Compound	Symmetry	Theory	Lowest optical phonon at the zone centre (negative if imaginary) [cm⁻¹]
HgGeSe	Pmn21	PBEsol	21.93